First-principles data

1. silicon substituted for carbon near the interface of SiO2 with the (1-100) face of 4H-SiC, 2.1 Å into the 4H-SiC from interface 2, at a site bonded to 4 Si: HSE06 hybrid DFT (remark: one site in one model; one charge is only metastable; includes a wider rearrangement of the stack; its depth differs with its charge; this method missed its lab check; includes rebonding) vertical (+3 → +2) level relative to the valence band maximum of 4H-SiC 0.68 eV, E_rel (q: +3 → +2, after the vertical transition) 0.76 eV, vertical (+2 → +3) level relative to the valence band maximum of 4H-SiC -0.26 eV, E_rel (q: +2 → +3, after the vertical transition) 0.18 eV, configuration coordinate displacement ΔQ for the +3/+2 transition 3.2 amu^½ Å